Calculated properties

Calculations on GaGeSe in P-3m1 with r2SCAN+D4 yield an average volume per atom of 24 Å³/atom. Calculations on Zr3GaSc3O12 in R3 (temperature: 300) with HSE06 hybrid DFT yield a κL along the highest-κL direction (BTE, HSE06, 300 K) of 4.16 W/m·K, an average lattice thermal conductivity without isotope scattering at 300 K from the Boltzmann transport equation using HSE06 of 3.59 W/m·K, a four-phonon scattering rate normalized to the total rate for heat-carrying phonons at 300 K (BTE at the HSE06 level) of 17.0 %, a phonon mean free path at which the normalized cumulative κL reaches 0.5 (BTE with HSE06, T = 300 K) of 28.4 nm, a lattice thermal conductivity along the a axis at 300 K from the Boltzmann transport equation with HSE06 of 3.29 W/m·K and a b-axis lattice thermal conductivity at 300 K (HSE06, phonon BTE) of 3.29 W/m·K. With phonons at Γ and the response to a field (r2SCAN+rVV10), we obtain for CdMg3Sb8 in C222 (temperature: 600, bands: hse06, carriers: electrons, doping: 19) an εs (AMSET input) of 18.8 and a ħω_po of 15 meV. Calculations on Ni6Li13Ge5O21F3 in Cm with r2SCAN meta-GGA yield a heat of formation of -2.0 eV atom⁻¹. With r2SCAN meta-GGA, we obtain for Al4Ca3 in Immm a heat of formation of -0.3 eV atom⁻¹. With r2SCAN meta-GGA, we obtain for MnNiAs in P-62m an energy gain of the most stable spin configuration, collinear or otherwise, over ferromagnetic alignment of 24 meV per magnetic atom. Calculations on GaCd2Ag2AsTe6 in Cm with r2SCAN meta-GGA yield a shear modulus of 12 GPa and a modulus of elasticity in tension of 31 GPa. Calculations on NbW3 in Pm-3n with r2SCAN meta-GGA yield a spin polarization of the current (negative for minority spin) of 0.00 %, a ħω_p (minimum over directions) of 4.17 eV, a plasma frequency maximized over polarization directions of 4.17 eV, a bulk resistivity times mean free path, ρ0λ of 11.9 10⁻¹⁶ Ω m², a (ρλ)_min (best transport axis) of 11.9 10⁻¹⁶ Ω m² and a worst-axis ρλ product of 11.9 10⁻¹⁶ Ω m². Calculations on ZnGaSbTe in Pmc21 (temperature: 600, bands: hse06, carriers: electrons, doping: 19) with AMSET without the carriers' screening of phonons (r2SCAN's bands fitted to HSE06's, with spin-orbit coupling) yield an inverse electron lifetime due to polar phonons in the impurity-free crystal at 600 K of 33.0 per ps and an AMSET-predicted Seebeck coefficient α at 600 K for 10¹⁹ cm⁻³ electron doping of -260 μV K⁻¹. Calculations on Tl2SiTe3 in Pnma with r2SCAN+rVV10 yield a shear modulus of 10 GPa and a modulus of elasticity in tension of 27 GPa. Calculations on a (3-2-12)-oriented Zr6N7 surface in R-3 with r2SCAN meta-GGA yield a work function Φ of 2.4 eV. Calculations on ZnB2O4 in I-4 (temperature: 300) with r2SCAN meta-GGA yield a highest principal lattice thermal conductivity (LTC) at 300 K from an r2SCAN phonon BTE calculation of 28.94 W/m·K, a Tr(κL)/3 of the isotopically pure material at 300 K (BTE, r2SCAN functional) of 29.72 W/m·K, a four-phonon contribution to the total scattering rate of heat-carrying phonons at 300 K (BTE, r2SCAN) of 4.1 %, a phonon mean free path at 50% cumulative lattice thermal conductivity at 300 K (BTE, r2SCAN) of 233.0 nm, an a-axis lattice thermal conductivity at 300 K (r2SCAN, phonon BTE) of 28.16 W/m·K and a BTE-calculated b-direction phonon thermal conductivity κph at 300 K in r2SCAN of 28.16 W/m·K.